Computed values

We ran r2SCAN on an O atom (bonded to 2 In and 1 Zn; 3.76 Å from the defect) at an O vacancy (charge +2; the missing O was bonded to 2 In and 2 Zn; nearest metals In at 2.1 Å, In at 2.2 Å, Zn at 2.4 Å, Zn at 2.7 Å and Zn at 3.3 Å) in a-In-Zn-O (cation ratio In:Zn = 1:1) (remark: such values missed their lab check; a learned potential made the glass) and found that its quadrupole coupling C_Q of ¹⁷O is 5.22 MHz and its field-gradient asymmetry η is 0.58.
We ran HSE06 on r2SCAN geometries on an O atom (bonded to 1 Ga and 3 Zn; 3.18 Å from the defect) at an O vacancy holding one H (charge -1; as H on metal; the missing O was bonded to 4 Zn; nearest metals Zn at 1.6 Å, Zn at 1.7 Å, Zn at 1.7 Å, Zn at 2.2 Å and Zn at 3.5 Å) in a-Ga-Zn-O (cation ratio Ga:Zn = 1:5) (remark: such values missed their lab check; a learned potential made the glass; metals trap two of the electrons, and in HSE06 such forms are almost never as stable as charge +1) and found that its quadrupole coupling C_Q of ¹⁷O is -3.58 MHz.
We ran r2SCAN on an O atom (bonded to 2 In and 1 Zn; to 2 In and 2 Zn without the defect; 2.88 Å from the defect) at an O vacancy (charge +2; the missing O was bonded to 3 In; nearest metals In at 2.0 Å, In at 2.3 Å, Zn at 3.3 Å, In at 3.3 Å and In at 3.6 Å) in a-In-Zn-O (cation ratio In:Zn = 2:1) (remark: such values missed their lab check; a learned potential made the glass; the structure isn't a minimum in HSE06; includes a lasting rearrangement of the glass) and found that its quadrupole coupling C_Q of ¹⁷O is 4.77 MHz and its field-gradient asymmetry η is 0.15.
We ran r2SCAN on an O atom (bonded to 2 In and 1 Ga; to 3 In and 1 Ga without the defect; 2.88 Å from the defect) at an O vacancy holding one H (charge -1; as H on metal; the missing O was bonded to 1 In and 2 Ga; nearest metals Ga at 1.7 Å, In at 2.0 Å, Ga at 3.0 Å, Ga at 3.5 Å and Ga at 3.5 Å) in a-In-Ga-O (cation ratio In:Ga = 1:1) (remark: such values missed their lab check; a learned potential made the glass; it may ionize in a larger cell; metals trap two of the electrons, and in HSE06 such forms are almost never as stable as charge +1; includes a lasting rearrangement of the glass) and found that its quadrupole coupling C_Q of ¹⁷O is 2.83 MHz and its field-gradient asymmetry η is 0.14.
We ran HSE06 on r2SCAN geometries on an O atom (bonded to 4 In; 3.15 Å from the defect) at an O vacancy holding one H (charge +1; as H on metal; the missing O was bonded to 3 In; nearest metals In at 2.0 Å, In at 2.5 Å, In at 3.2 Å, In at 3.3 Å and Ga at 3.5 Å) in amorphous In-Ga-Zn oxide (In:Ga:Zn = 3:2:1) (remark: such values missed their lab check; a learned potential made the glass; the sign means little, as η is near 1) and found that its quadrupole coupling C_Q of ¹⁷O is 1.90 MHz.
When an O atom (bonded to 2 In and 2 Ga at 1.88 to 2.29 Å) in amorphous In-Ga-Zn oxide (In:Ga:Zn = 2:3:1) (defect-free, quenched sample 5) is calculated with r2SCAN with semicore states (remark: such values missed their lab check; a learned potential made the glass), the quadrupole coupling C_Q of ¹⁷O is -2.70 MHz.
We ran LAK on r2SCAN geometries on an O atom (bonded to 1 In, 1 Ga and 1 Zn at 1.79 to 2.26 Å) in amorphous phase of In-Ga-Zn-O with 1:4:1 cation stoichiometry (defect-free, melt-quenched sample 5) (remark: such values missed their lab check; a learned potential made the glass) and found that its quadrupole coupling C_Q of ¹⁷O is 5.16 MHz.
We ran LAK on r2SCAN geometries on an O atom (bonded to 3 Ga; 2.31 Å from the defect) at an O vacancy (charge +2; the missing O was bonded to 4 Ga; nearest metals Ga at 2.1 Å, Ga at 2.3 Å, Ga at 2.4 Å, Ga at 2.7 Å and Ga at 3.1 Å) in a-In-Ga-O (cation ratio In:Ga = 1:5) (remark: such values missed their lab check; a learned potential made the glass; includes a lasting rearrangement of the glass) and found that its quadrupole coupling C_Q of ¹⁷O is 5.81 MHz.
We ran HSE06 on r2SCAN geometries on an O atom (neighbours In at 2.05 Å (which has 4 O), In at 2.20 Å (6 O), In at 2.45 Å (6 O), In at 2.49 Å (6 O); 2.19 Å from the defect) at an O vacancy (charge +2; the missing O was bonded to 2 In and 2 Zn; nearest metals In at 2.2 Å, Zn at 2.2 Å, In at 2.3 Å, Zn at 2.8 Å and Zn at 3.4 Å) in amorphous In-Zn oxide (In:Zn = 1:2) (remark: such values missed their lab check; a learned potential made the glass) and found that its quadrupole coupling C_Q of ¹⁷O is 4.97 MHz and its field-gradient asymmetry η is 0.46.
When an O atom (bonded to 4 Zn; 3.58 Å from the defect) at an O vacancy with one H 2.6 Å away (charge -1; as H on metal; the missing O was bonded to 4 Zn; the metals nearest to the vacant site are Zn at 1.5 Å, Zn at 1.6 Å, Zn at 1.8 Å, Zn at 2.1 Å and Zn at 3.5 Å) in amorphous Ga-Zn oxide (Ga:Zn = 1:2) is calculated with LAK on r2SCAN geometries (remark: such values missed their lab check; a learned potential made the glass; metals trap two of the electrons, and in HSE06 such forms are almost never as stable as charge +1), the quadrupole coupling C_Q of ¹⁷O is 2.72 MHz.
We ran LAK on r2SCAN geometries on an O atom (bonded to 4 In; 3.74 Å from the defect) at interstitial H (charge -1; as a hydroxyl; nearest metals In at 2.5 Å, In at 2.6 Å, In at 2.7 Å, In at 2.8 Å and In at 2.9 Å) in amorphous form of In₂O₃ (remark: such values missed their lab check; a learned potential made the glass; it may ionize in a larger cell; metals trap two of the electrons, and in HSE06 such forms are almost never as stable as charge +1; includes a lasting rearrangement of the glass) and found that its quadrupole coupling C_Q of ¹⁷O is 2.21 MHz.
When an O atom (bonded to 1 In, 1 Ga and 1 Zn; to 1 In, 1 Ga and 2 Zn without the defect; 3.19 Å from the defect) at an O vacancy with one H 3.0 Å away (charge -1; as H on metal; the missing O was bonded to 1 In and 2 Zn; the metals nearest to the vacant site are In at 1.5 Å, Zn at 1.7 Å, Zn at 2.6 Å, Ga at 3.1 Å and Zn at 3.1 Å) in amorphous phase of In-Ga-Zn-O with 1:1:4 cation stoichiometry is calculated with LAK on r2SCAN geometries (remark: such values missed their lab check; a learned potential made the glass; metals trap two of the electrons, and in HSE06 such forms are almost never as stable as charge +1), the quadrupole coupling C_Q of ¹⁷O is 3.38 MHz.
When an O atom (bonded to 4 In at 2.10 to 2.29 Å) in a-In-Ga-O (cation ratio In:Ga = 1:2) (defect-free, melt-quenched sample 5) is calculated with r2SCAN with semicore states (remark: such values missed their lab check; a learned potential made the glass), the quadrupole coupling C_Q of ¹⁷O is -3.09 MHz.
When an O atom (bonded to 2 Ga and 1 Zn; 2.88 Å from the defect) at an O vacancy (charge +2; the missing O was bonded to 1 In and 2 Ga; nearest metals Ga at 1.8 Å, In at 2.4 Å, Ga at 2.7 Å, Ga at 3.2 Å and In at 3.6 Å) in amorphous phase of In-Ga-Zn-O with 1:1:2 cation stoichiometry is calculated with HSE06 on r2SCAN geometries (remark: such values missed their lab check; a learned potential made the glass), the quadrupole coupling C_Q of ¹⁷O is 4.27 MHz.
When an O atom (bonded to 1 In and 2 Ga; to 2 In and 2 Ga without the defect; 3.61 Å from the defect) at an O vacancy (charge +2; the missing O was bonded to 2 In and 2 Zn; nearest metals Zn at 2.2 Å, In at 2.5 Å, Zn at 2.6 Å, In at 2.7 Å and Zn at 3.6 Å) in amorphous phase of In-Ga-Zn-O with 3:1:1 cation stoichiometry is calculated with HSE06 on r2SCAN geometries (remark: such values missed their lab check; a learned potential made the glass), the quadrupole coupling C_Q of ¹⁷O is 5.06 MHz.
We ran LAK on r2SCAN geometries on an O atom (bonded to 1 In and 3 Zn; 3.44 Å from the defect) at interstitial H (charge -1; as a hydroxyl; nearest metals Zn at 2.3 Å, Zn at 2.5 Å, Zn at 2.7 Å, In at 2.7 Å and In at 2.7 Å) in amorphous In-Zn oxide (In:Zn = 1:3) (remark: such values missed their lab check; a learned potential made the glass; it may ionize in a larger cell; metals trap two of the electrons, and in HSE06 such forms are almost never as stable as charge +1) and found that its quadrupole coupling C_Q of ¹⁷O is -1.33 MHz.